amorphous InGaZnO4 quenched at 3 K/ps, O atom (neighbours Ga at 1.86 Å (which has 4 O), Ga at 1.88 Å (4 O), Ga at 1.88 Å (4 O)), melt-quench model no. 3, without defects, 1 eV smearing, energy calibration from the experimental ZnO peak position | r2SCAN with a full core hole (remark: such values missed their lab check; a learned potential made the glass) | O K-edge onset energy (σ = 0.25 Mb) 533.50 eV | center of mass of the O K-edge XAS spectrum between 528 and 548 eV 538.75 eV | energy position of peak 1 of 2 in the O K-edge X-ray absorption near-edge structure 535.5 eV | O K-edge photoabsorption peak location (no. 2 of 2) 537.6 eV